DFT-r2SCAN predicts that the (001) surface of PtBiS (P2₁3) (12.6-Å-thick slab) has a calculated VBM–CBM gap of 0.00 eV.